Computed values

| Formula | Case | Theory | Remark | ΔE<sub>B</sub>(Zn 1s, initial state) with respect to the pristine-film Zn average [eV] | Zn 1s binding energy shift without final-state effects, relative to the same atom in the absence of the defect [eV] |
|---|---|---|---|---|---|
| low-density amorphous InGaZnO<sub>4</sub> (4.75 g/cm³) | Zn atom (bonded to 4 O; 3.98 Å from the defect) at an O vacancy (charge 0; the missing O was bonded to 1 In, 1 Ga and 1 Zn; nearest metals In at 1.6 Å, Ga at 1.7 Å, Zn at 1.8 Å, In at 3.7 Å and Zn at 4.0 Å) | DFT-r2SCAN | not checked against measurements; a learned potential made the glass; with the core hole its sign may differ | 0.07 | -0.04 |